Compound, Case, Method, Remark, Result
clean W(110), "reaction HfCpCl3 → Hf(C5H5)Cl2* + Cl* (HfCpCl3 = trichloro(cyclopentadienyl)hafnium) at a full inhibitor layer of acetylacetone (enol) (bound by Hacac → C5H7O2* + ½ H2; 2.7 per nm²), less one molecule per cell,, 1.48 nm² cell", r²SCAN+rVV10, -, Hf–Cl distance of the forming or breaking bond in the activated complex 3.24 angstrom; Hf–W distance of the forming or breaking bond in the activated complex 2.90 angstrom; Cl–W distance of the forming or breaking bond in the activated complex 2.90 angstrom
HF adsorbed on monolayer WS2 (freestanding), "coverage 0.72 per nm², intact", r²SCAN+rVV10, not checked against measurements, Ead (negative values indicate attraction to the surface) -0.15 eV
amorphous In-Ga-Zn oxide (In:Ga:Zn = 1:3:2), "Ga atom (bonded to 5 O; 3.46 Å from the defect) at an O vacancy holding one H (charge -1; as H on metal; the missing O was bonded to 2 In, 1 Ga and 1 Zn; nearest metals In at 2.0 Å, In at 2.2 Å, Ga at 2.2 Å, Zn at 2.3 Å and Ga at 3.5 Å)", LAK on r²SCAN geometries, "such values missed their lab check; a learned potential made the glass; metals trap two of the electrons, and in HSE06 such forms are almost never as stable as charge +1", ⁷¹Ga C_Q -14.3 MHz
otherwise clean Si(001)-2×1 in which one P atom sits in the nearest like top site that has no bond to the site, "reaction H* + H* → H2(g) (recombinative desorption) at the two atoms of one dimer (Si-H and Si-H), 2.36 nm² cell", r²SCAN+rVV10, -, "d(H–H) at the TS (bond formed) 0.97 angstrom; R(Si-H) in the transition-state geometry, shorter of the two bonds broken 1.68 angstrom; TS bond length of the longer of the two Si–H bonds that are cleaved 2.08 angstrom; lower bound on the TS imaginary frequency 864 1/cm"